AlGa4InN6 (Cm), +1% biaxial strain in the (010) plane by PET-OMat-S (machine-learned potential) → energy relative to the unstrained cell 2.675 meV/atom, mean in-plane stress, positive in tension 3.411 GPa
CsBiF6 (R-3), +3.6% shear strain between [1-100] and [0001] by PET-MAD-S 1.6 (machine-learned potential) → energy relative to the unstrained cell 0.125 meV/atom, shear stress 0.088 GPa
GaAl3O6 (Cm), +4.5% biaxial strain in the (010) plane by GGA-PBE → energy relative to the unstrained cell 45.72 meV/atom, mean in-plane stress, positive in tension 15.12 GPa
ScYSi2O7 (C2), +3.6% biaxial strain in the (001) plane, other dimensions held by PET-MAD-S 1.6 (machine-learned potential) → energy relative to the unstrained cell 32.09 meV/atom, mean in-plane stress, positive in tension 10.96 GPa
ZrCl3 (P6_3/mcm), +0.8% biaxial strain in the (0001) plane by DFT-LDA → energy relative to the unstrained cell 0.356 meV/atom, mean in-plane stress, positive in tension 0.306 GPa
HgCdSSe (P3m1), +2% biaxial strain in the (0001) plane by GGA-PBE → energy relative to the unstrained cell 5.362 meV/atom, mean in-plane stress, positive in tension 1.572 GPa
Sn6SSe2Te3 (C2/m), -1% biaxial strain in the (001) plane by GGA-PBEsol → energy relative to the unstrained cell 1.317 meV/atom, mean in-plane stress, positive in tension -0.740 GPa
GeSSe (P3m1), -2.4% biaxial strain in the (0001) plane by RPBE+D3 → energy relative to the unstrained cell 12.80 meV/atom, mean in-plane stress, positive in tension -3.815 GPa
hexagonal LiIO3, -2% biaxial strain in the (0001) plane by MACE-MPA-0+D3(BJ) (machine-learned potential) → energy relative to the unstrained cell 4.312 meV/atom, mean in-plane stress, positive in tension -2.745 GPa
anatase-type SnO2, +1.2% biaxial strain in the (001) plane by PET-OMat-S (machine-learned potential) → energy relative to the unstrained cell 2.633 meV/atom, mean in-plane stress, positive in tension 2.463 GPa
FeCoPtNi (Pmmm), +0.8% biaxial strain in the (010) plane by PET-OMat-S (machine-learned potential) → energy relative to the unstrained cell 1.076 meV/atom, mean in-plane stress, positive in tension 1.710 GPa
SnSi5 (Imm2), -2% biaxial strain in the (001) plane by GGA-PBEsol → energy relative to the unstrained cell 8.385 meV/atom, mean in-plane stress, positive in tension -3.035 GPa
Sn3S2Se4 (C2/m), +1.5% biaxial strain in the (100) plane by PET-OMAD-S+D3(BJ) (machine-learned potential) → energy relative to the unstrained cell 2.321 meV/atom, mean in-plane stress, positive in tension 1.069 GPa
Pt4GeSi3 (Pm), +1% uniaxial strain along [010] by PET-MAD-S 1.6 (machine-learned potential) → energy relative to the unstrained cell 0.358 meV/atom, uniaxial stress, positive in tension 0.850 GPa
SiGe (Pmma), -2.4% uniaxial strain along [001] by GGA-PBEsol → energy relative to the unstrained cell 4.036 meV/atom, uniaxial stress, positive in tension -2.427 GPa
Ga3InAl2Sb6 (P31m), -1.2% biaxial strain in the (0001) plane by GGA-PBEsol → energy relative to the unstrained cell 3.181 meV/atom, mean in-plane stress, positive in tension -1.371 GPa
SnSe2O6 (Pa-3), +1.5% uniaxial strain along [001] by r²SCAN → energy relative to the unstrained cell 0.265 meV/atom, uniaxial stress, positive in tension 0.486 GPa
Ti4CN3 (Cmmm), +1.6% biaxial strain in the (010) plane by PET-OMat-S (machine-learned potential) → energy relative to the unstrained cell 8.442 meV/atom, mean in-plane stress, positive in tension 8.297 GPa
Pt2SSe3, freestanding sheet, +2.4% biaxial strain in its plane by PET-OMat-S (machine-learned potential) → energy relative to the unstrained cell 11.62 meV/atom, mean in-plane stress, positive in tension 1.881 N/m
InGa2PAs2 (P3m1), +1% uniaxial strain along [11-20] by GFN1-xTB (tight binding) → energy relative to the unstrained cell 0.547 meV/atom, uniaxial stress, positive in tension 0.700 GPa
MoW2O9 (Cmmm), -1% uniaxial strain along [100] by GGA-PBE → energy relative to the unstrained cell 1.826 meV/atom, uniaxial stress, positive in tension -3.541 GPa
Rb2GeSe3 (C2/m), +3% biaxial strain in the (001) plane, other dimensions held by GGA-PBEsol → energy relative to the unstrained cell 5.332 meV/atom, mean in-plane stress, positive in tension 0.799 GPa
WMoS2Te2 (P3m1), +0.75% biaxial strain in the (0001) plane by PBE+D3(BJ) → energy relative to the unstrained cell 1.433 meV/atom, mean in-plane stress, positive in tension 1.569 GPa
SnGeO4 (Cmmm), -0.75% biaxial strain in the (001) plane by rigid-ion Morse (force field) → energy relative to the unstrained cell 1.808 meV/atom, mean in-plane stress, positive in tension -3.671 GPa